Computed values

PBEsol run on MnCo3PbGa3 (space group R3), +2% biaxial strain in the (0001) plane, other dimensions held finished: largest spin moment on one atom = 3.099 μB, energy relative to the unstrained cell = 8.742 meV/atom, mean in-plane stress, positive in tension = 4.814 GPa
PBEsol+U run on ZnCr2O4 (zinc chromite) (space group Fd-3m), spins alternating (001) planes finished: largest spin moment on one atom = 2.678 μB